Simulation summary

Within SevenNet-l3i5 (machine-learned potential), Sr2Si2S5O in I4/mmm (remark: doubtful: the cell and its end members may not have kept one structure) is found to have a mixing enthalpy with respect to Pm-3m SrSiO3 and Pm-3m SrSiS3 of 33.54 meV atom⁻¹.